Calculated properties

(0001) surface of β-Si3N4 covered with NH2 (6.0 nm⁻²) and NH (6.0 nm⁻²), reaction N-H* + In(NMe2)3 → N-In(NMe2)2* + HNMe2 (first ligand exchange), 1.50 nm² cell by r2SCAN+rVV10 -> saddle-point distance R(H···N) of the bond formed in the reaction 1.35 angstrom, saddle-point distance R(In···N) of the bond formed in the reaction 2.23 angstrom, TS bond length of the scissile N-H bond 1.29 angstrom, TS bond length of the scissile In-N bond 2.23 angstrom, lower bound on the magnitude of the TS imaginary frequency 1257 1/cm
a-HfO2 with 6.7 OH/nm², reaction O-Hf(C5H5)(NMe2)2* + H2O → O-Hf(C5H5)(NMe2)(OH)* + HNMe2 (co-reactant's ligand exchange; following O-H* + HfCp(NMe2)3 → O-Hf(C5H5)(NMe2)2* + HNMe2; the grafted Hf is bonded to one O and one OH of the surface), 1.19 nm² cell by r2SCAN+rVV10 (remark: one patch of a glass that a learned potential made) -> TS distance between the H and N atoms that become bonded 2.14 angstrom, TS distance between the Hf and O atoms that become bonded 2.95 angstrom, d(O–H) at the TS (bond cleaved) 0.97 angstrom, TS bond length of the shorter of the two Hf–N bonds that are cleaved 2.15 angstrom, TS bond length of the longer of the two Hf–N bonds that are cleaved 3.66 angstrom, lower bound on ν_imag at the transition state 87 1/cm
a-InGaZnO4 (6.9 OH/nm²), reaction O-H* + HfCp(NMe2)3 → O-Hf(C5H5)(NMe2)2* + HNMe2 (first ligand exchange), 1.16 nm² cell by r2SCAN+rVV10 (remark: one patch of a glass that a learned potential made) -> saddle-point distance R(H···N) of the bond formed in the reaction 1.44 angstrom, saddle-point distance R(Hf···O) of the bond formed in the reaction 2.15 angstrom, TS bond length of the scissile O-H bond 1.11 angstrom, TS bond length of the scissile Hf-N bond 2.32 angstrom, lower bound on the magnitude of the TS imaginary frequency 252 1/cm
hydroxylated α-phase Al2O3(0001) at 15.3 bridging OH per nm², reaction O-H* + O-W(NtBu)2(NMe2)* → (O)2W(NtBu)2* + HNMe2 (later ligand exchange; following O-H* + W(NtBu)2(NMe2)2 → O-W(NtBu)2(NMe2)* + HNMe2; the grafted W is bonded to one O and two OH of the surface), 1.37 nm² cell by r2SCAN+rVV10 -> saddle-point distance R(H···N) of the bond formed in the reaction 1.34 angstrom, TS bond length of the scissile O-H bond 1.18 angstrom, TS bond length of the scissile W-N bond 2.16 angstrom, lower bound on the magnitude of the TS imaginary frequency 706 1/cm